Computed values

MgSc₂Te₄ (space group Ama2)
functional: r²SCAN
bulk modulus B: 19 GPa

Ag₂AlCu₄ (space group Imm2)
functional: EAM (force field)
remark: doubtful: it relaxed to a cell whose proportions differ from the given one's by over 8%
bulk modulus B: 110 GPa

HgPb₄Te₅ (space group I4/mmm)
functional: GFN1-xTB (tight binding)
bulk modulus B: 89 GPa

Pb2W2N5 (space group C2/m)
functional: PET-OMAD-S (machine-learned potential)
bulk modulus B: 82 GPa

AgNiRu₆ (space group P2/m)
functional: GGA-PBEsol
bulk modulus B: 278 GPa

Al₃Cu₂Y (space group P6/mmm)
functional: PET-OMat-S (machine-learned potential)
bulk modulus B: 94 GPa

CoMoTaTi (space group F4̄3m)
functional: r²SCAN
bulk modulus B: 212 GPa

Mn₂Se₄Sn (space group I4̄2m), on the lattice of Mn2GeSe4
functional: r²SCAN
remark: doubtful: it relaxed to a cell whose proportions differ from the given one's by over 8%
bulk modulus B: 34 GPa

ordered TiSe₁.₂Te₀.₈ (space group P3̄m1)
functional: r²SCAN+rVV10
bulk modulus B: 33 GPa

Cu₃Ni₂PtRh₂ (space group Cm)
functional: PET-OMat-S (machine-learned potential)
bulk modulus B: 186 GPa

Ir₅Nb₂Ta₂ (space group Immm)
functional: GGA-PBEsol
bulk modulus B: 291 GPa

CoMn₂O₆Ti (space group R3)
functional: r²SCAN
bulk modulus B: 189 GPa